- barium strontium lead oxide BaSrPb₂O₆ (No. 44): LAK (remark: doubtful: the cell and its end members may not have kept one structure) ΔE_mix vs. Imma BaPbO₃ and Imma SrPbO₃ 5.392 meV/atom